AlBiO₃ (R3m), under 2.5 GPa / PET-OMAD-S (machine-learned potential) / H − H(R3c) 12.35 meV/atom